Computed values

| crystal | symmetry | case | functional | electron affinity [eV] |
|---|---|---|---|---|
| trigonal Si4CGe3 | P3m1 | (11-20) surface, 9.2 Å film | rev-vdW-DF2 | 4.70 |
| La2WN4 | Fddd | (001) surface, 16.4 Å film | BEEF-vdW | 3.87 |
| triclinic silver palladium tin fluoride (Ag2PdSnF8) | P-1 | (110) surface, 7.5 Å film | vdW-DF2 | 6.00 |
| tetragonal ordered AlP0.5As0.5 | I-42d | (110) surface, 9.8 Å film | r²SCAN | 4.51 |
| AcOH | R-3m | (10-10) surface, 3.6 Å film | PBEsol | 2.02 |
| monoclinic AuCsTeSe2 | C2/c | (001) surface, 14.5 Å film | r²SCAN | 3.20 |
| KNaCdSnS4 | I-4 | (100) surface, 7.0 Å film | r²SCAN | 3.77 |
| CsRb2MgBr5 | Immm | (100) surface, 5.2 Å film | PBEsol | 1.65 |